Simulation summary

We ran DFT (r2SCAN) on Zr8MnNi (C2/m) (+1.5% uniaxial strain along [010]) and found that its cell volume per atom is 21 Å^3/atom.
We ran DFT-PBEsol on Ir3 Rh5 (No. 123) and found that its cell volume per atom is 14 Å^3/atom.
We ran DFT (LDA) on In2 O4 Pb1 (No. 227) and found that its cell volume per atom is 15 Å^3/atom.
When InBP2 (P3m1) (-0.75% biaxial strain in the (0001) plane) is calculated with DFT-PBEsol, the cell volume per atom is 17 Å^3/atom.
We ran DFT-PBEsol on Sr2ZrTaO6 (Fm-3m) (-1.5% uniaxial strain along [110]) and found that its cell volume per atom is 13 Å^3/atom.
We ran rev-vdW-DF2 on Se2 Te2 Ti1 Zr1 (No. 156) (at 1.5 GPa) and found that its cell volume per atom is 25 Å^3/atom.
We ran PET-OMat-S (machine-learned potential) on FeIn4 (Im-3m) and found that its cell volume per atom is 23 Å^3/atom.
We ran DFT (r2SCAN) on Bi2ScS4I (C2/m) and found that its cell volume per atom is 27 Å^3/atom.